Simulation summary

At the HSE06 level, tetragonal La2RhPdB2N2 in No. 115 shows a lowest optical phonon frequency at Γ (imaginary shown as negative) of 112.5 cm-1. According to PET-OMat-S (machine-learned potential), monoclinic Cr3W6Ta2 in No. 12 has a lowest optical phonon frequency at Γ (imaginary shown as negative) of 55.06 cm-1. At the PET-OMat-S (machine-learned potential) level, monoclinic YScTl2Se4 in No. 10 shows a lowest optical phonon frequency at Γ (imaginary shown as negative) of 20.91 cm-1. According to PBEsol, tetragonal Zn4Ag4Bi3Sb in No. 107 has a lowest optical phonon frequency at Γ (imaginary shown as negative) of 37.60 cm-1. At the PET-OMat-S+D3(BJ) (machine-learned potential) level, monoclinic C5H8F4N2O in No. 15 (at 0.5 GPa) shows a lowest optical phonon frequency at Γ (imaginary shown as negative) of 42.65 cm-1. At the PET-MAD-S 1.6 (machine-learned potential) level, rhombohedral RbIBr6 in No. 166 shows a lowest optical phonon frequency at Γ (imaginary shown as negative) of -55.55 cm-1. According to SevenNet-l3i5+D3(BJ) (machine-learned potential), tetragonal BaPb2GaO4F in No. 140 has a lowest optical phonon frequency at Γ (imaginary shown as negative) of -53.69 cm-1. At the PBEsol level, tetragonal La3Au2 in No. 139 shows a lowest optical phonon frequency at Γ (imaginary shown as negative) of 37.10 cm-1. According to rVV10, C8H12O4 in P-1 (at 8 GPa) has a lowest optical phonon frequency at Γ (imaginary shown as negative) of 103.9 cm-1. According to SevenNet-0 (machine-learned potential), orthorhombic SnGe2Si2 in No. 44 has a lowest optical phonon frequency at Γ (imaginary shown as negative) of 44.40 cm-1. At the PET-OMat-S (machine-learned potential) level, orthorhombic HfZr2Ni4Ge4 in No. 71 shows a lowest optical phonon frequency at Γ (imaginary shown as negative) of 74.99 cm-1. At the PET-OMat-S (machine-learned potential) level, Cs2Li2NiPdSe4 in Pmm2 shows a lowest optical phonon frequency at Γ (imaginary shown as negative) of -38.17 cm-1.